Calculations on Zr5C2N3 [#187] with HISS yield a density of states N(E) averaged over approximately EF ± 0.2 eV of 0.295 states/eV per atom.
Calculations on SnPAsO6 [P312] with SOGGA yield a C13 of 71.92 GPa, a C33 of 173.6 GPa, a C44 of 41.55 GPa, a Poisson's ratio (Hill) of 0.304, a longitudinal acoustic velocity (polycrystalline average) of 6.637 km/s and an isotropic aggregate VS of 3.521 km/s.
Calculations on rock-salt hafnium(III) nitride with HISS+SOC yield a density of states N(E) averaged over approximately EF ± 0.2 eV of 0.248 states/eV per atom and a Fermi-surface average of vF of 12.79 10⁵ m/s.
Calculations on Cr2MnTe4 [#2] with LDA (remark: doubtful: it includes the strain energy of another functional's geometry) yield a formation enthalpy of -0.07 eV atom⁻¹.
With r²SCAN, we obtain for sodium yttrium oxide [#194] (+1% uniaxial deformation along [11-20]) a minimum optical phonon frequency ω_min at the Γ point (imaginary modes negative) of 33.75 cm-1, a ⟨ε∞⟩ of 3.335 and a n_avg (long-wavelength limit, mean over directions) of 1.826.
With PET-OMAD-S (machine-learned potential), we obtain for Zr2Si3 [#43] a formation enthalpy of -0.75 eV atom⁻¹.
With rVV10, we obtain for Sn3Se4Te2 [P3m1] (at 1 GPa) (remark: doubtful: it relaxed to a cell whose proportions differ from the given one's by over 8%) a cell volume per atom of 27.7 Å3/atom.
With rev-vdW-DF2, we obtain for InRhHf4 [#123] a formation enthalpy of -0.45 eV atom⁻¹.
Calculations on Nb3Ru2Mo2 [R-3m] with PET-OMAD-S (machine-learned potential) (remark: without LO-TO splitting) yield an ω_max(Γ) of 243 cm-1.
With MACE-MPA-0 (machine-learned potential), we obtain for CdCs2GeS4 [#82] a compression modulus of 23 GPa.
With r²SCAN, we obtain for TiAg3F7 [#160] (+2% strain along the [11-20] axis, no transverse cell relaxation) (remark: without LO-TO splitting) an ω_max(Γ) of 543 cm-1.
Calculations on rock-salt CsF [Fm-3m] (+2.25% biaxial strain in the (001) plane) with r²SCAN yield an electron effective mass m* of 0.43 m0.